First-principles data

According to r2SCAN+rVV10, a free-standing Hf0.5Zr0.5O2 slab (parent phase: polar orthorhombic Pca21, orientation: (011), cation layers: 8) (polar c axis, layer-by-layer Hf/Zr ordering, 1 adsorbed HCl per face per 37 Å² surface unit cell) (remark: not checked against measurements; it may have no barrier to the lower form; sensitive to the arrangement of H; only metastable; the k-mesh can miss a band edge) has an ionization potential E_vac − E_VBM at the positively polarized surface of 5.63 eV, an ionisation energy at the polarisation's negative face of 8.24 eV, an electron affinity (EA) on the face with positive polarisation charge of 2.73 eV, an electron affinity of the negative polar surface of 5.34 eV and a calculated band-gap energy (counting any surface states) of 2.90 eV.
According to RPBE//rev-vdW-DF2, the reaction Al(EtCp)(CH3)* → Al(EtCp)* + CH3* on Al-terminated RuAl(100) (remark: this method puts whole depositions too far uphill) has a ΔE of reaction with adsorbates at infinite separation of -0.01 eV.
According to ωB97M-V//r2SCAN+rVV10, the etch reaction 1/2 Y2O3(s) + 3 Hhfac(g) → Y(hfac)3(g) + 1.5 H2O(g) of Y2O3(s) (space group Ia-3) (remark: only r2SCAN+rVV10 has a lab check's verdict) has an overall reaction energy, normalized per atom removed of -0.77 eV.
According to r²SCAN, wurtzite Al0.75Sc0.25N with 2.08% B on the cation sublattice (no applied stress, one quasirandom Al35Sc12BN48 supercell, single-domain homogeneous reversal by way of the h-BN-type structure) (remark: the same calculation in r2SCAN+rVV10 missed its lab check; real films switch at far lower fields) has an intrinsic coercive field for forward switching, from the steepest slope of the energy path of 18.6 MV/cm and an intrinsic switching field from the maximum slope of the energy path, backward of 18.2 MV/cm.
According to PBEsol ΔSCF on r2SCAN+rVV10 geometries, a Mg atom (in C5H5Mg; bonded to 2 C, and to 3 N of the surface) of the adsorbed product of the step N-H* + MgCp2 → N-Mg(C5H5)* + CpH on β-Si3N4(0001) (6.0 NH2/nm², 6.0 NH/nm²) (adsorbed at a surface density of 0.67 × 10¹⁴ per cm²) (remark: not checked against measurements; the product may have lower forms) has a core-level Mg 2p3/2 binding-energy shift (relative to Mg bonded to 10 C in gaseous MgCp2) of -2.71 eV.
According to r2SCAN+rVV10, NO adsorbed on hydroxylated anatase TiO2(001), with 4.7 terminal OH per nm² (coverage 0.78 per nm², intact) (remark: the real surface's reconstruction is left out) has a distortion energy of the surface on adsorption of 0.08 eV, a molecular deformation energy on adsorption of 0.00 eV, an adsorbate-surface interaction energy E_int at the adsorbed geometry of -0.38 eV, a nonlocal dispersion component of E_ads of -0.14 eV, a change in zero-point energy upon adsorption of 0.04 eV and a top harmonic vibrational wavenumber of the adsorbate of 1947 1/cm.
At the r²SCAN level, an O atom (bonded to 3 In; 3.60 Å from the defect) at interstitial H (charge +1; as a hydroxyl; nearest metals In at 2.5 Å, In at 2.6 Å, In at 2.7 Å, In at 2.7 Å and In at 2.7 Å) in amorphous In2O3 (a-In2O3) (remark: such values missed their lab check; a learned potential made the glass) shows a ¹⁷O NMR quadrupolar coupling parameter C_Q of 4.72 MHz and an asymmetry ηQ of the quadrupole coupling tensor of 0.39.
According to r²SCAN, the 9 O atoms (those within 4 Å of the defect) at interstitial H (charge -1; as H on metal; nearest metals Zn at 1.6 Å, In at 2.5 Å, Zn at 2.7 Å, Zn at 3.0 Å and In at 3.1 Å) in InGaZnO4 in a low-density amorphous state at 4.75 g/cm³ (remark: not checked against measurements; a learned potential made the glass; usually not the lowest form at this charge; includes a lasting rearrangement of the glass; without the cell's charged background, about 0.2 eV higher per unit of positive charge) has an average defect-induced change in the initial-state O 1s binding energy of the same atoms of -0.10 eV.
According to rev-vdW-DF2, the reaction Mo((CH3)3CN)(N(CH3)2)* → Mo((CH3)3CN)* + N(CH3)2* on Si-terminated Mo3Si(110) has a Mo-N separation at the saddle point for the dissociating bond of 3.07 Å, a TS imaginary mode frequency with a frozen slab (absolute value) of 113 1/cm, a net Bader charge on the adsorbate in the activated complex of -1.33 e and a ZPVE correction to the forward barrier height of -0.04 eV.
At the ωB97M-V//r2SCAN+rVV10 level, the ligand transfer F* + SiCl2(CH3)2 → Cl* + SiFCl(CH3)2, which hands Cl to a top Hf atom (originally bonded to 6 F) on (100) HfF4 (surface unit cell of 1.52 nm²) (remark: not checked against measurements) shows an E_ads of the reactant prior to reaction (more negative = stronger binding) of -0.99 eV, an overall reaction energy, separated reactants to separated products of -0.23 eV, an energy change from the separated reactants to the products as adsorbed, desorption not included of -1.00 eV and an energy to desorb the gaseous product of 0.77 eV.
At the r²SCAN level, interstitial Cl in rutile GeO2 (space group P42/mnm) shows a QTAIM charge of the Cl atom with the defect in the +3 charge state of 0.98 e, a QTAIM charge of the Cl atom with the defect in the +2 charge state of 0.55 e, a QTAIM charge of the Cl atom with the defect in the +1 charge state of 0.23 e and a QTAIM charge of the Cl atom with the defect in the -1 charge state of -0.59 e.
At the HSE level, Cu at an interstitial site (Cu_i) in rhombohedral BTO (remark: a lower state may be missing; this method missed its lab check on levels) shows a luminescence band width at 300 K for capture of a hole by the defect with charge +1 of 0.76 eV.